formula & space group & case & theory & remark & result & experiment \\
\hline
LaYSbTe & R3m & neutral Vac$_{Sb}$, supercell of 28 atoms & r²SCAN & - & density of states within about 0.4 eV of the Fermi level 0.500 states/eV per atom & - \\
Au3In4Sn2 & I-4m2 & - & SCAN+rVV10 & doubtful & density of states within about 0.4 eV of the Fermi level 0.328 states/eV per atom & - \\
TiAl$_{7}$ & Fm$\bar{3}$m & neutral Vac$_{Al}$ (next to 12 Al), supercell of 32 atoms & TASK & - & density of states within about 0.4 eV of the Fermi level 0.507 states/eV per atom & - \\
Fe3Al & Fm-3m & - & DFT-LDA & - & density of states within about 0.4 eV of the Fermi level 1.159 states/eV per atom; spin polarisation near the Fermi level -20.41 %; largest spin moment on one atom 2.317 μB & ordered moment = 1.46 μB (for Fe, Fe II site, average) \\
YRe$_{4}$Si$_{2}$ & P4$_{2}$/mnm & - & r²SCAN & - & density of states within about 0.4 eV of the Fermi level 0.443 states/eV per atom & - \\
Y$_{2}$Rh$_{3}$Cu & R$\bar{3}$m & neutral Vac$_{Rh}$, supercell of 24 atoms & vdW-DF2 & - & density of states within about 0.4 eV of the Fermi level 0.731 states/eV per atom & - \\
Mg2Ir5AlB2 & P4/mbm & neutral C interstitial, 40-atom cell & DFT-LDA & - & density of states within about 0.4 eV of the Fermi level 0.234 states/eV per atom & - \\
CaRhZn & C2/m & - & GGA-PBEsol & doubtful: it relaxed to a cell whose proportions differ from the given one's by over 8% & density of states within about 0.4 eV of the Fermi level 0.573 states/eV per atom & - \\
TaNb$_{12}$Sb$_{3}$ & Pmmm & Ti$_{Nb}$ (site 3 of 5), dopant: Ti, 4.17% & r²SCAN & - & density of states within about 0.4 eV of the Fermi level 0.761 states/eV per atom & - \\
Zr$_{6}$C$_{4}$NO & C2/m & - & r²SCAN & - & density of states within about 0.4 eV of the Fermi level 0.245 states/eV per atom; shear modulus (Hill average) 170.8 GPa; Young's modulus (Hill average) 410.7 GPa; energy of mixing from Zr6C5O and Zr6N5O in the C2/m structure -21.80 meV/atom; Poisson's ratio (Hill average) 0.203; longitudinal speed of sound in a polycrystal 8.216 km/s & - \\
Pt$_{4}$Ni$_{3}$Al$_{2}$ & C2/m & Co$_{Pt}$ (next to 4 Al, 4 Ni and 4 Pt), site fraction 1/16 & r2SCAN+rVV10 & doubtful: the cells may be in different spin or electronic states, so their differences needn't come from the stated change & density of states within about 0.4 eV of the Fermi level 0.710 states/eV per atom & - \\
L12 TiPt3 & Pm-3m & Zn substituting for Ti, 1 in 8 & optB86b-vdW & doubtful & density of states within about 0.4 eV of the Fermi level 0.480 states/eV per atom & - \\
ZrAuGe$_{2}$ & P4/mmm & - & HSE12s & - & density of states within about 0.4 eV of the Fermi level 0.350 states/eV per atom & - \\
BaLaPd$_{2}$As$_{2}$ & P$\bar{3}$m1 & neutral Pd$_{As}$, supercell of 24 atoms & r²SCAN & - & density of states within about 0.4 eV of the Fermi level 0.380 states/eV per atom & - \\
Nb$_{6}$MnRh & Pm$\bar{3}$ & neutral Mn$_{Nb}$, supercell of 32 atoms & r2SCAN+rVV10 & doubtful: the cells may be in different spin or electronic states, so their differences needn't come from the stated change & density of states within about 0.4 eV of the Fermi level 0.943 states/eV per atom; spin polarisation near the Fermi level -12.20 %; net spin moment of the cell 11.5 μB; largest spin moment on one atom 3.280 μB & - \\
ZnIn$_{5}$Te$_{8}$ & C2 & neutral Vac$_{Te}$ (site 2 of 4), supercell of 28 atoms & HSE & - & density of states within about 0.4 eV of the Fermi level 0.036 states/eV per atom & - \\
Fe$_{4}$Co$_{3}$PtNi$_{2}$ & Amm2 & - & r²SCAN & - & density of states within about 0.4 eV of the Fermi level 0.761 states/eV per atom; spin polarisation near the Fermi level -64.43 %; largest spin moment on one atom 2.985 μB & - \\
Pd$_{5}$Sn$_{7}$ & I4mm & neutral Vac$_{Pd}$ (10-fold site), supercell of 36 atoms & GGA-PBEsol & - & density of states within about 0.4 eV of the Fermi level 0.386 states/eV per atom & - \\
HfRu$_{2}$FeC & P2/m & Zr$_{Hf}$, site fraction 1/6 & HSE & - & density of states within about 0.4 eV of the Fermi level 0.238 states/eV per atom & - \\
HfTi$_{2}$Te$_{5}$Se & Cc & - & rev-vdW-DF2 & - & density of states within about 0.4 eV of the Fermi level 0.498 states/eV per atom; energy of mixing from HfTi2Se6 and HfTi2Te6 in the P-31c structure 4.008 meV/atom & - \\
Ba$_{5}$Sr$_{4}$Ca$_{4}$ & P$\bar{1}$ & - & HSE & - & density of states within about 0.4 eV of the Fermi level 1.110 states/eV per atom & - \\
PuCo2Si2 & Fmmm & neutral Co-on-Pu antisite, 30-atom cell & GAM & - & density of states within about 0.4 eV of the Fermi level 1.479 states/eV per atom; spin polarisation near the Fermi level 16.09 %; net spin moment of the cell 4.522 μB; largest spin moment on one atom 5.058 μB & - \\
Ca$_{2}$Au$_{9}$Sn & C2/m & - & HSEsol & - & density of states within about 0.4 eV of the Fermi level 0.290 states/eV per atom & - \\
Mg$_{2}$GaGe & P2$_{1}$/m & neutral Ga$_{i}$, supercell of 32 atoms & r²SCAN & - & density of states within about 0.4 eV of the Fermi level 0.256 states/eV per atom & - \\